Q: What does r2SCAN give for barium nickel tungsten oxide (Ba2NiWO6) [Fm-3m]?
A: The mass density is 7.74 g/cm3, the energy above the convex hull of competing phases is -30 meV atom⁻¹ and the cohesive energy of the solid is 5.98 eV atom⁻¹.

Q: What does r2SCAN give for barium bismuth oxide (BaBi2O5) [Cmcm]?
A: The calculated bandgap energy is 0.0 eV.